First-principles data

| Compound | Symmetry | System | measured | Functional | Remark | Result |
|---|---|---|---|---|---|---|
| Pb1 S1 Se1 Sn1 (11-20) surface | P3m1 | film thickness 6.2 Å | - | GGA-PBE | - | computed VBM–CBM gap 0.73 eV |
| rock-salt AgCl | Fm-3m | (110) surface, 3.8 Å film | AgCl (Fm-3m): electron affinity 3 eV | GGA-PBE | - | electron affinity (EA) 4.26 eV |
| delta-MoN | P63mc | neutral missing Mo atom (VMo) (site 2 of 2), nitrogen-rich, 32 atoms/cell | - | GGA-PBEsol | - | energy of formation 0.22 eV |
| NaCl-type SrO (001) surface | - | film thickness 7.7 Å | SrO (Fm-3m): electron affinity 1 eV | PBE+D4 | - | electron affinity (EA) 1.00 eV |
| Co3 Ni1 Si4 | P21 | - | - | GGA-PBE | - | computed VBM–CBM gap 0.00 eV |
| B1 Ga2 In1 P4 | P3m1 | Sn-for-In substitution (SnIn), on 1 of 4 sublattice sites | - | PET-OMat-S (machine-learned potential) | - | substitutional energy 0.21 eV |
| As1 Co3 Mn3 P1 Sb1 | P-6 | - | - | r2SCAN meta-GGA | - | computed VBM–CBM gap 0.00 eV |
| CaF2 | - | (010) film, about 7 Å thick, with Br for the outermost F | - | HSEsol | - | VBM depth below vacuum 8.43 eV |
| chalcopyrite CdGeAs2 | I-42d | - | formation enthalpy -64.8 kJ/mol | MS2 | doubtful: it includes the strain energy of another functional's geometry | E_f -0.06 eV per atom |
| Li1 Sc1 Sn1 | F-43m | neutral Sn antisite on the Sc site (SnSc), 24-site supercell, all Δμ = 0 relative to the elemental phases | - | MS2 | doubtful: it includes the strain energy of another functional's geometry | energy of formation 1.24 eV |
| 2H-CuAlO2 | P63/mmc | neutral Al vacancy, 32-atom cell, from the pure elements | - | GGA-PBEsol | - | energy of formation 9.69 eV |
| ordered Hf0.75Zr0.25Se1.25S0.75 | - | two-dimensional crystal | - | GGA-PBEsol | - | VBM depth below vacuum 5.79 eV |
| Ag3 Au1 Bi1 Pb3 | Pmm2 | - | - | r2SCAN meta-GGA | - | average volume per atom 25.4 Å3/atom |
| Ge1 Hg2 O4 | Fddd | two-dimensional crystal, 2-layer slab | - | rVV10 | - | VBM depth below vacuum 6.87 eV |
| TaW2Si6 | C2/m | (100) surface, 15.8 Å film | - | r2SCAN meta-GGA | - | nearest-neighbor distance averaged over all atoms 2.575 Å; distance between the top and bottom atomic planes of the slab 14.28 Å; shortest interatomic distance d_min 2.504 Å |
| Ir1 Ni2 Pt1 Si4 | Pm | - | - | MACE-MPA-0 (machine-learned potential) | - | E_f -0.60 eV per atom |